Calculated properties

In_3 on TiN(111):O, with O in all sites of the next N layer, lowest-energy geometry found, no chemical reaction with the support by r2SCAN+rVV10 (remark: this method missed its lab check; an idealized termination) → cluster binding energy per atom vs. separated adatoms on the surface (positive = bound) -0.18 eV, E_(N−1) + E1 − EN (adsorbed clusters and isolated adatom) -0.31 eV, energy released per atom on forming the adsorbed cluster from free gas-phase atoms (positive if exothermic) 2.58 eV
Rh_6/θ-TaN(0001)-Ta (clean surface, Ta-terminated), lowest-energy geometry found, no chemical reaction with the support by GGA-PBEsol (remark: the same calculation in r2SCAN+rVV10 missed its lab check; a larger cell may hold a lower, longer shape) → cluster binding energy per atom vs. separated adatoms on the surface (positive = bound) -0.01 eV, E_(N−1) + E1 − EN (adsorbed clusters and isolated adatom) 0.03 eV, E/atom above the bulk metal -0.84 eV, energy released per atom on forming the adsorbed cluster from free gas-phase atoms (positive if exothermic) 7.52 eV, fragmentation energy, N → 4 + 2 atoms, both fragments adsorbed 0.15 eV, fragmentation energy, N → 3 + 3 atoms, both fragments adsorbed 0.06 eV
cluster of 6 Nb atoms on Ru(0001), lowest-energy geometry found, no chemical reaction with the support by RPBE (remark: the same calculation in r2SCAN+rVV10 missed its lab check; a larger cell may hold a lower, longer shape) → cluster binding energy per atom vs. separated adatoms on the surface (positive = bound) -0.17 eV, E_(N−1) + E1 − EN (adsorbed clusters and isolated adatom) -0.28 eV, E/atom above the bulk metal 0.17 eV, energy released per atom on forming the adsorbed cluster from free gas-phase atoms (positive if exothermic) 6.22 eV, fragmentation energy, N → 4 + 2 atoms, both fragments adsorbed -0.33 eV, fragmentation energy, N → 3 + 3 atoms, both fragments adsorbed -0.59 eV
Mg_2/α-Al2O3(0001) (clean surface), lowest-energy geometry found, no chemical reaction with the support by r2SCAN+rVV10 (remark: this method missed its lab check) → cluster binding energy per atom vs. separated adatoms on the surface (positive = bound) -0.13 eV, E_(N−1) + E1 − EN (adsorbed clusters and isolated adatom) -0.27 eV, E/atom above the bulk metal 0.25 eV, energy released per atom on forming the adsorbed cluster from free gas-phase atoms (positive if exothermic) 1.57 eV
cluster of 3 Mo atoms on W(110), lowest-energy geometry found, no chemical reaction with the support by GGA-PBEsol (remark: the same calculation in r2SCAN+rVV10 missed its lab check) → cluster binding energy per atom vs. separated adatoms on the surface (positive = bound) 0.23 eV, E_(N−1) + E1 − EN (adsorbed clusters and isolated adatom) 0.39 eV, E/atom above the bulk metal 0.68 eV, energy released per atom on forming the adsorbed cluster from free gas-phase atoms (positive if exothermic) 6.44 eV
6-atom Ti cluster on the clean buckled-dimer Si(100)-p(2×2) surface, lowest-energy geometry found, no chemical reaction with the support by rev-vdW-DF2 (remark: the same calculation in r2SCAN+rVV10 missed its lab check; an atom lies within the surface; a larger cell may hold a lower, longer shape; rests on an intact structure that is metastable against reacting with the surface; the flat form isn't level) → cluster binding energy per atom vs. separated adatoms on the surface (positive = bound) -0.10 eV, E_(N−1) + E1 − EN (adsorbed clusters and isolated adatom) -0.16 eV, E/atom above the bulk metal 0.07 eV, energy released per atom on forming the adsorbed cluster from free gas-phase atoms (positive if exothermic) 5.31 eV, fragmentation energy, N → 4 + 2 atoms, both fragments adsorbed 0.48 eV, fragmentation energy, N → 3 + 3 atoms, both fragments adsorbed 0.58 eV
Cu_4/α-MoO3(010) (clean surface), lowest-energy geometry found, no chemical reaction with the support by r2SCAN+rVV10 (remark: this method missed its lab check; may include a change of the surface itself; the program warned about an electronic state) → cluster binding energy per atom vs. separated adatoms on the surface (positive = bound) 0.12 eV, E_(N−1) + E1 − EN (adsorbed clusters and isolated adatom) 0.37 eV
Ru_3 cluster on monolayer MoS2, lowest-energy geometry found, no chemical reaction with the support by rev-vdW-DF2 (remark: the same calculation in r2SCAN+rVV10 missed its lab check) → cluster binding energy per atom vs. separated adatoms on the surface (positive = bound) 1.03 eV, E/atom above the bulk metal 2.94 eV, energy released per atom on forming the adsorbed cluster from free gas-phase atoms (positive if exothermic) 4.22 eV
Sb_2 cluster on α-cristobalite SiO2(101) with 4.9 single silanols per nm², lowest-energy geometry found, no chemical reaction with the support by r2SCAN+rVV10 (remark: this method missed its lab check) → cluster binding energy per atom vs. separated adatoms on the surface (positive = bound) 1.41 eV, E_(N−1) + E1 − EN (adsorbed clusters and isolated adatom) 2.83 eV, energy released per atom on forming the adsorbed cluster from free gas-phase atoms (positive if exothermic) 1.61 eV
6-atom Al cluster on the clean buckled-dimer Ge(100)-p(2×2) surface, lowest-energy geometry found, no chemical reaction with the support by HSE06+D3(BJ)//r2SCAN+rVV10 (remark: the same calculation in r2SCAN+rVV10 missed its lab check; may include a change of the surface itself; a larger cell may hold a lower, longer shape; the flat form isn't level) → cluster binding energy per atom vs. separated adatoms on the surface (positive = bound) 0.58 eV, energy released per atom on forming the adsorbed cluster from free gas-phase atoms (positive if exothermic) 3.43 eV, fragmentation energy, N → 4 + 2 atoms, both fragments adsorbed 0.05 eV
cluster of 3 Pt atoms on the bare monoclinic HfO2(-111) surface, lowest-energy geometry found, no chemical reaction with the support by GGA-PBEsol (remark: the same calculation in r2SCAN+rVV10 missed its lab check; rests on an intact structure that is metastable against reacting with the surface) → cluster binding energy per atom vs. separated adatoms on the surface (positive = bound) 1.10 eV, E_(N−1) + E1 − EN (adsorbed clusters and isolated adatom) 2.15 eV
W_2 on clean TaC(100), lowest-energy geometry found, no chemical reaction with the support by r2SCAN+rVV10 (remark: this method missed its lab check) → cluster binding energy per atom vs. separated adatoms on the surface (positive = bound) 1.18 eV, E_(N−1) + E1 − EN (adsorbed clusters and isolated adatom) 2.36 eV, E/atom above the bulk metal 2.89 eV, energy released per atom on forming the adsorbed cluster from free gas-phase atoms (positive if exothermic) 5.47 eV
a 4-atom Cu cluster on bare MgO(100), lowest form found, unreacted with the surface by HSE06+D3(BJ)//r2SCAN+rVV10 (remark: the same calculation in r2SCAN+rVV10 missed its lab check) → cluster binding energy per atom vs. separated adatoms on the surface (positive = bound) 0.95 eV, energy released per atom on forming the adsorbed cluster from free gas-phase atoms (positive if exothermic) 2.05 eV, fragmentation energy, N → 2 + 2 atoms, both fragments adsorbed 1.04 eV
cluster of 6 Ta atoms on Cu(111), lowest-energy geometry found, no chemical reaction with the support by GGA-PBEsol (remark: the same calculation in r2SCAN+rVV10 missed its lab check; a larger cell may hold a lower, longer shape) → cluster binding energy per atom vs. separated adatoms on the surface (positive = bound) 2.53 eV, E_(N−1) + E1 − EN (adsorbed clusters and isolated adatom) 3.18 eV, E/atom above the bulk metal 1.82 eV, energy released per atom on forming the adsorbed cluster from free gas-phase atoms (positive if exothermic) 7.11 eV, fragmentation energy, N → 4 + 2 atoms, both fragments adsorbed 3.46 eV
a 3-atom Mo cluster on monolayer WSe2, lowest form found, unreacted with the surface by GGA-PBEsol (remark: the same calculation in r2SCAN+rVV10 missed its lab check) → cluster binding energy per atom vs. separated adatoms on the surface (positive = bound) 2.38 eV, E/atom above the bulk metal 3.79 eV, energy released per atom on forming the adsorbed cluster from free gas-phase atoms (positive if exothermic) 3.33 eV
Sn 2-atom cluster on the bare (001) face of tetragonal W2N (β-Mo2N-type), lowest-energy geometry found, no chemical reaction with the support by r2SCAN+rVV10 (remark: this method missed its lab check; the slab's magnetism may be an artefact; the surface is metastable, as it has a lower form) → cluster binding energy per atom vs. separated adatoms on the surface (positive = bound) -0.53 eV, E_(N−1) + E1 − EN (adsorbed clusters and isolated adatom) -1.07 eV, energy released per atom on forming the adsorbed cluster from free gas-phase atoms (positive if exothermic) 4.41 eV